First-principles data

Compound & Method & Remark & Thermochemical onset at 0 K [eV] \\
\hline
loss of Cl⁻ from GeCl$_3$(NCO) on gas-phase electron attachment to leave neutral GeCl$_2$(NCO) & ωB97M-V//ωB97X-D3(BJ) & not checked against measurements & 0.26 \\